When a neutral Nb vacancy in Ta3Nb2C5 [C2/m] (30-atom cell) is calculated with r2SCAN meta-GGA, the electronic density of states near the Fermi level (within about 0.4 eV) is 0.254 states/eV per atom. We ran DFT (PBE) on N substituting for O (site 2 of 3) in BaSrRu2O6 [Imm2] (16.7% N) and found that its electronic density of states near the Fermi level (within about 0.4 eV) is 0.398 states/eV per atom, its electron spin polarization in an energy window around E<sub>F</sub> is -3.53 % and its cell spin magnetic moment is 0.217 Bohr magnetons. We ran DFT (PBE) on Pb incorporated on the Ga sublattice in CsCl-type NiGa (substituted fraction x = 1/16) and found that its electronic density of states near the Fermi level (within about 0.4 eV) is 0.483 states/eV per atom. We ran DFT (PBEsol) on a neutral Bi-on-Ga antisite (site 2 of 2) in Bi3 Ga2 In1 [#156] (calculated in a cell of 24 atoms) and found that its electronic density of states near the Fermi level (within about 0.4 eV) is 0.218 states/eV per atom. When Ag incorporated on the Pd sublattice in CsCl-type LiPd [#221] (substituted fraction x = 1/16) is calculated with LDA (VWN), the electronic density of states near the Fermi level (within about 0.4 eV) is 0.295 states/eV per atom. We ran GFN1-xTB (tight binding) on NbWMo2S8 [P1] and found that its electronic density of states near the Fermi level (within about 0.4 eV) is 0.343 states/eV per atom. When As incorporated on the C sublattice in C1 S1 Si1 Zn1 [#160] (substituted fraction x = 1/7) is calculated with DFT (PBE), the electronic density of states near the Fermi level (within about 0.4 eV) is 0.240 states/eV per atom. When PdCuSn2 [R3] is calculated with TPSS, the electronic density of states near the Fermi level (within about 0.4 eV) is 0.390 states/eV per atom. We ran DFT (PBE) on Al4 Ba1 Ge4 Zr1 [#10] (remark: doubtful: the k-mesh, or the interpolation on it, may be too coarse) and found that its electronic density of states near the Fermi level (within about 0.4 eV) is 0.384 states/eV per atom. We ran DFT (PBE) on As incorporated on the Si sublattice in Ca1 Ge1 Si1 [#8] (substituted fraction x = 1/12) (remark: doubtful) and found that its electronic density of states near the Fermi level (within about 0.4 eV) is 0.245 states/eV per atom. When As substituting for Te (3-fold site) in a sheet of GeIn2Te4 (1 in 16) is calculated with WC, the electronic density of states near the Fermi level (within about 0.4 eV) is 0.308 states/eV per atom. We ran DFT (PBEsol) on NiZnS4 [P21/c] and found that its electronic density of states near the Fermi level (within about 0.4 eV) is 0.477 states/eV per atom.